Simulation summary

## amorphous InGaZnO4 of low density (4.75 g/cm³), In atom (bonded to 5 O at 2.07 to 2.27 Å), defect-free, quenched sample 3
r²SCAN results
remark: such values missed their lab check, which had only other elements; a learned potential made the glass
¹¹⁵In nuclear quadrupole coupling constant (C_Q): -220 MHz
quadrupole asymmetry parameter η: 0.33